Simulation summary

## monoclinic HfO₂, (La(Hf)–W(Hf)) defect complex, charge 0, spin 1/2, about C1 symmetry, nucleus: Hf with 7 O at 2.04 to 2.22 Å, 3.38 Å from the atom with the most spin
HSE06 hybrid DFT results
remark: hardly checked against measurements for such a metal; the isotropic part lacks core polarization
isotropic ¹⁷⁷Hf hyperfine coupling a: 25.1 MHz
axial ¹⁷⁷Hf hyperfine coupling b (A∥ = a + 2b): 0.82 MHz

## HfZrO4 (Pc), Mg on Hf's site next to Ti on Hf's site, polar orthorhombic phase, Hf and Zr in alternate (001) planes, charge -1, spin 1/2, about C1 symmetry, nucleus: Hf with 7 O at 2.02 to 2.28 Å, 2.28 Å from the atom with the most spin
PBEsol on HSE06 geometries results
remark: this charge is never the stable one; the isotropic part lacks core polarization
isotropic ¹⁷⁷Hf hyperfine coupling a: -12.8 MHz
axial ¹⁷⁷Hf hyperfine coupling b (A∥ = a + 2b): -0.50 MHz

## zircon-type HfO₄Si, vanadium-for-Hf substitution, charge -1, spin 1, about Cs symmetry, nucleus: Hf with 8 O at 2.10 to 2.29 Å, 3.52 Å from the atom with the most spin
HSE06 hybrid DFT results
remark: hardly checked against measurements for such a metal; the isotropic part lacks core polarization
isotropic ¹⁷⁷Hf hyperfine coupling a: 2.97 MHz
axial ¹⁷⁷Hf hyperfine coupling b (A∥ = a + 2b): 0.20 MHz